[rev-vdW-DF2//r²SCAN+rVV10] methylated amorphous SiO2 (a model of SiOCH), with 2.8 Si-CH3 and 1.4 OH per nm², reaction [C8H17O3P]H* + Ru(EtCp)2 → [C8H17O3P]Ru(EtCp)* + EtCpH (Ru(EtCp)2 = bis(ethylcyclopentadienyl)ruthenium) at a full inhibitor layer of octylphosphonic acid (bound by OctPO3H2 + OH* → PC8H18O3* + H2O; 0.7 per nm²), 1.45 nm² cell (remark: not checked against measurements; an unconfirmed saddle; one patch of a glass that a learned potential made; the slab may have a lower form): transition-state energy (relative to the separated reactants) = 1.19 eV, activation barrier (from the adsorbed state) = 2.02 eV